DFT results

Q: What does BEEF-vdW give for the (001) face of Hf5NbRu6 (Immm) (film thickness 20.3 Å)?
A: The density of states within about 0.2 eV of the Fermi level is 0.459 states/eV per atom.

Task: estimate the PET-OMat-S (machine-learned potential) result for the (100) surface of CuMoO4-III (P-1) (13.9 Å film) (remark: not the ground state).
Answer: surface energy 1.94 J/m2

Q: What does MACE-MPA-0 (machine-learned potential) give for Ba2Sc2Cu2TeSe5 (Amm2)?
A: The highest zone-centre vibration of the computed cell is 234.8 cm⁻¹ and the energy of mixing from BaScCuTe3 and BaScCuSe3 in the Cmcm structure is 16.20 meV/atom.

Q: What does DFT (PBEsol) give for In substituting for Sn (site 1 of 3) in HfSn3O8 (Cm) (1 in 9)?
A: The net spin moment of the cell is 1 μB and the largest spin moment on one atom is 0.197 μB.